Simulation summary

When O4 Pa1 Pu1 (I4₁/amd) is calculated with r2SCAN, the dNN(Pa–O) is 2.31 angstrom and the dNN(Pu–O) is 2.41 angstrom. We ran r2SCAN+SOC on C3 Ca3 Se1 (P6̄m2) and found that its electronic band gap at the r2SCAN+SOC level is 1.42 eV.